First-principles data

formula	space group	method	remark	result
Sc2Sr2Si2PN5	#1	vdW-DF2	doubtful	hole eff. mass (directional harmonic avg.) 1.017 m_0
AgYS2	#156	rMGGAC	-	hole eff. mass (directional harmonic avg.) 1.083 m_0
Na2S3	#43	DFT-PBEsol	-	hole eff. mass (directional harmonic avg.) 1.981 m_0
CuLaMgP2	#156	mBJ	-	hole eff. mass (directional harmonic avg.) 0.586 m_0
Ba4SiGeS4Se4	#6	BEEF-vdW	-	hole eff. mass (directional harmonic avg.) 0.874 m_0; ΔE_mix vs. P21/m Ba2SiS2Se2 and P21/m Ba2GeS2Se2 0.759 meV atom⁻¹
Rb2ZnCl2Br2	I4/mmm	LDA+U	-	hole eff. mass (directional harmonic avg.) 1.833 m_0
RhAg2RbF6	#148	rVV10	doubtful	hole eff. mass (directional harmonic avg.) 8.268 m_0
Li3Lu2ScPt3Sn3	Imm2	r2SCAN+SOC	doubtful	hole eff. mass (directional harmonic avg.) 0.298 m_0
Ba3GeO5	#215	DFT-PBEsol	doubtful	hole eff. mass (directional harmonic avg.) 0.999 m_0
CsMg4As3	P4/mmm	PBEsol+D3(BJ)	-	hole eff. mass (directional harmonic avg.) 0.405 m_0; G_VRH 24.48 GPa; Young's modulus (Voigt–Reuss–Hill average) 58.99 GPa; c11 86.48 GPa; c12 17.55 GPa
Ca6SeTe5	#12	DFT-PBEsol	-	hole eff. mass (directional harmonic avg.) 0.317 m_0; G_VRH 26.67 GPa; Young's modulus (Voigt–Reuss–Hill average) 66.04 GPa; Poisson's ratio (Hill) 0.238; longitudinal sound speed in the polycrystalline material 4.201 km/s; transverse sound velocity vt of the polycrystalline aggregate 2.463 km/s
TlK2AsF6	#146	MS-PBEl	-	hole eff. mass (directional harmonic avg.) 1.132 m_0
Au3KCs2Br6	#12	DFT-HSE06	doubtful	hole eff. mass (directional harmonic avg.) 1.987 m_0
AlLiTe2	#164	DFT-PBEsol	-	hole eff. mass (directional harmonic avg.) 0.334 m_0; G_VRH 23.34 GPa; Young's modulus (Voigt–Reuss–Hill average) 58.81 GPa; c11 90.44 GPa; c12 33.64 GPa
SrLiSb	#129	DFT (LDA)	doubtful	hole eff. mass (directional harmonic avg.) 0.244 m_0
Zn2CdMgSe4	#111	r2SCAN+D4	-	hole eff. mass (directional harmonic avg.) 0.345 m_0